Q: What does B2GP-PLYP-D3(BJ)//ωB97X-D3(BJ) give for the gas-phase ion-pair formation e⁻ + ReO3(NH2) → ReO3⁻ + NH2⁺ + e⁻ (remark: not checked against measurements)?
A: The thermochemical onset at 0 K is 11.81 eV.

Q: What does r2SCAN on r2SCAN+rVV10 geometries give for an F atom (bonded to C, and to Zr of the surface) of intact adsorbed hexafluoroacetylacetone (enol) on clean m-ZrO₂(1̄11) (coverage 0.75 per nm²) (remark: at best metastable, as a reacted form is lower)?
A: The Bader effective charge of fluorine in the ground state is -0.68 e, the Bader charge of F with the core hole (hole charge included) is 0.02 e and the core-hole-induced increase in the adsorbate's Bader electron count (overestimates CT) is 0.13.

Task: estimate the harmonic transition-state theory on r2SCAN+rVV10//rev-vdW-DF2 result for the reaction SiHF3* → SiF3* + H* on Ru(0001) (remark: the same calculation in rev-vdW-DF2 missed its lab check on barriers; it probably has a faster way to split; no saddle was found on the path).
Answer: 200 °C forward rate constant, log10(k/s⁻¹) 11.3, 300 °C forward rate constant, log10(k/s⁻¹) 11.6, 400 °C forward rate constant, log10(k/s⁻¹) 11.9, log10 of the reverse rate coefficient in s⁻¹ per surface site at 300 °C, for unit coverages of the reacting species -2.6 and reactive sticking coefficient at 300 °C (log10) -0.8

Q: What does r²SCAN give for B on Ge's site next to Sb on Si's site in zinc-blende SiGe (F-43m) (an ordered alloy, in its lowest form at each charge) (remark: not checked against measurements)?
A: The P_min (q = 0), lowest principal value of the elastic dipole tensor P_ij (P > 0 for expansion) is -4.8 eV, the middle principal value of the elastic dipole tensor P_ij at q = 0 (positive = expands the crystal) is -4.8 eV and the largest principal value of the elastic dipole tensor in charge state 0 (positive for lattice expansion) is -3.0 eV.

Task: estimate the RPBE//r2SCAN+rVV10 result for fluorine-modified amorphous HfO₂ in which 6.7 out of 6.7 OH per nm² have been substituted by F (1.20 nm² cell) (remark: a rebuilt layer, which a real surface needn't reach; one patch of a glass that a learned potential made).
Answer: E_vac(modified) − E_vac(unmodified), each relative to the potential deep in the slab 1.91 eV

Task: estimate the PBEsol ΔSCF on r2SCAN geometries result for an O atom (bonded to 3 Al at 1.74 to 1.85 Å; 3.5 Å into the amorphous Al2O3 from the electrode's outer plane) in a stack of Ru(0001)/amorphous Al₂O₃/Ru(0001) stack (remark: atoms' shifts narrowly missed their lab check; one small model of the interface; the stack has a lower, rebuilt form; the shift's zero is unsure by a few tenths of an eV).
Answer: E_B − ⟨E_B⟩ for O 1s (average taken in amorphous Al₂O₃, 3–5.5 Å from the metal) -0.05 eV, initial-state contribution to the O 1s core-level shift relative to the mean line in the amorphous Al₂O₃ at 3 to 5.5 Å from the metal 0.00 eV and electronic relaxation contribution to the O 1s BE shift vs. the average over oxygen atoms 3 to 5.5 Å from the metal in amorphous Al₂O₃ -0.05 eV

Q: What does ωB97M-V/C-PCM//B3LYP-D4 give for low-k OSG hydrolysis in water with NH₃ assisting (cluster Si(CH₃)(OH)₂-OSiH₃, Si-O bond broken) (3 further explicit waters, etchant at 1 mol/L, associative path) (remark: this method missed its lab check)?
A: The G(reactant complex) − G(separated reactants) at 25 °C is 23.6 kJ mol⁻¹, the G_rel of the Si–O bond-forming, H-transfer transition state TS1 (25 °C, zero at separated reactants) is 65.3 kJ mol⁻¹, the ΔG of the adduct intermediate with respect to the separate reactants at 25 °C is 65.0 kJ mol⁻¹, the Gibbs free energy of TS2 (Si–O bond cleavage) relative to the separated reactants at 25 °C is 73.0 kJ mol⁻¹ and the ΔG(separated reactants → product complex) at 25 °C is 29.7 kJ mol⁻¹.

Q: What does rev-vdW-DF2 give for H at a subsurface interstitial site of Cu(111) (the most weakly bound atom of an adsorbed layer of 9.9 H atoms/nm² (5 per cell), with the others left on the surface, most stable site 2.15 to 4.3 Å deep)?
A: The h_H above the clean-surface top atomic plane is -3.02 angstrom, the closest hydrogen–copper contact distance is 1.80 angstrom, the distance from H to its nearest H neighbor in the adlayer is 4.31 angstrom and the net Bader charge of H is -0.22 e.